{"compound": "a-Ga-Zn-O (cation ratio Ga:Zn = 2:1)", "system": "O atom (bonded to 3 Ga and 1 Zn; 2.88 Å from the defect) at an O vacancy (charge 0; the missing O was bonded to 2 Ga and 2 Zn; nearest metals Ga at 1.6 Å, Ga at 1.8 Å, Zn at 2.5 Å, Zn at 2.6 Å and Zn at 2.8 Å)", "method": "r²SCAN", "remark": "such values missed their lab check; a learned potential made the glass", "quadrupole coupling C_Q of ¹⁷O [MHz]": -1.86, "field-gradient asymmetry η": 0.45}
{"compound": "Pbca ZrO2 (210)", "system": "long axis along a, Δμ_H2O = -1.5 eV relative to an isolated molecule's energy at 0 K, lowest-energy termination", "method": "r²SCAN+rVV10", "remark": "not checked against measurements", "water coverage [H2O per nm²]": 4.1}
{"compound": "Sb6/Rh(111)", "system": "most stable horizontal arrangement", "method": "PBEsol", "shortest Sb-Sb distance within the cluster [Å]": 3.07, "shortest distance to a surface Rh atom [Å]": 2.49, "net Bader charge on the cluster [e]": 2.27, "net Hirshfeld spin moment on the cluster [μB]": 0.0, "adhesion energy against the free cluster frozen in this shape (positive if bound) [eV]": 20.80}
{"compound": "(100) surface of MgO, initially bare, where 0.7 O per nm² are each replaced by 2 Cl", "system": "recoil ejection of MgCl from the surface, kick along the outward normal to the entire MgCl group with the ligands it shares with neighbours, 4 Mg–O and 3 Cl–Mg surface bonds, Mg 2.45 Å beneath the top atom, cell area 1.41 nm², 0 K", "method": "r²SCAN molecular dynamics", "remark": "not checked against measurements", "outward kinetic energy left to the MgCl once it has escaped (estimated after a recoil of 15.18 eV) [eV]": 0.19}
{"compound": "SiF3CH3 adsorbed on Ni/Si-terminated NiSi(010) (axes b < a < c)", "method": "rev-vdW-DF2", "remark": "this method missed its lab check on binding energies", "harmonic free energy of adsorption at 10 Pa (200 °C) [eV]": 0.86, "harmonic free energy of adsorption at 10 Pa (300 °C) [eV]": 1.08, "harmonic free energy of adsorption at 10 Pa (400 °C) [eV]": 1.30}
{"compound": "aqueous cleavage of the Sn-O bond of Sn(CH3)(OH)2-OSn(OH)2CH3 (a cluster model of a tin-oxo resist) by two HF", "system": "explicit solvation by 3 extra waters, 1 molar etchant in preassociated form, bond from metal to entering group formed first", "method": "r²SCAN-D4/SMD//B3LYP-D4", "remark": "this method missed its lab check; includes the metal's uptake of water; the metal may hold too few waters; forms with a further bridge, which can be much lower, were left out", "Gibbs energy of the product complex relative to the separated reactants (25 °C) [kJ/mol]": -68.8}
{"compound": "amorphous InGaZnO_x (In/Ga/Zn molar ratio 3/1/1)", "system": "O atom (bonded to 2 In and 2 Zn; 3.20 Å from the defect) at interstitial H (charge -1; as a hydroxyl; nearest metals Zn at 2.5 Å, In at 2.6 Å, In at 2.6 Å, Ga at 2.6 Å and In at 2.9 Å)", "method": "HSE06 on r²SCAN geometries", "remark": "such values missed their lab check; a learned potential made the glass; metals trap two of the electrons, and in HSE06 such forms are almost never as stable as charge +1; includes a lasting rearrangement of the glass", "quadrupole coupling C_Q of ¹⁷O [MHz]": 2.79}
{"compound": "Si–Cl bond scission by OH⁻(aq) in the Si(SiH3)3–Cl cluster representing a halogen-etched Si surface", "system": "extra explicit waters: 6, etchant: 1 M, mechanism: associative, path: alternative to the lowest found", "method": "ωB97M-V/C-PCM//B3LYP-D4", "remark": "this method missed its lab check; rough, as a constrained structure stands in for a saddle", "Gibbs energy barrier at 25 °C (largest rise from the reactants or any minimum reached first) [kJ/mol]": 33.4}
{"compound": "dissociation of adsorbed cyclo[CH2CH2CH2CH2CH2] into adsorbed cyclo[CH2CH2CH2CH2CH] and adsorbed H on the Al-terminated D023 ZrAl3(110) slab", "method": "rev-vdW-DF2", "C-H distance in the transition state (breaking bond) [Å]": 1.57, "magnitude of the transition state's imaginary frequency (rigid slab) [cm-1]": 1149, "net Bader charge on the adsorbate in the transition state [e]": -0.92, "zero-point correction to the forward barrier [eV]": -0.17}
{"compound": "aqueous one-electron couple [WOF4(H2O)]⁻ + e⁻ ⇌ [WF4(OH)2]²⁻", "method": "ωB97M-V/SMD//B3LYP-D4 with no outer waters and a literature proton hydration energy", "remark": "this method missed its lab check; the method's mean absolute error on like measurements is 0.49 V", "standard reduction potential vs SHE [V]": -1.21}
{"compound": "rhenium", "space_group": "P63/mmc", "system": "O–vacancy complex, vacancies in thermal equilibrium, H2O and H2 partial pressures of 1 bar each, neglecting compound formation", "method": "r²SCAN", "remark": "not checked against measurements", "log10 of the solubility in O atoms per host atom (100 °C)": -48.1, "log10 of the solubility in O atoms per host atom (400 °C)": -27.5, "log10 of the solubility in O atoms per host atom (800 °C)": -17.8}
{"compound": "ordered Hf0.5Zr0.5O2", "space_group": "Pc", "system": "Sc_Hf–Ta_Hf center, polar orthorhombic phase, Hf and Zr in alternate (001) planes, charge +1, spin 1/2, about C1 symmetry, nucleus: Zr with 7 O at 2.02 to 2.27 Å, 2.27 Å from the atom with the most spin", "method": "PBEsol on HSE06 geometries", "quadrupole coupling eQVzz/h of ⁹¹Zr [MHz]": -29.7, "net spin on the atom (in its Voronoi cell) [electrons]": -0.007}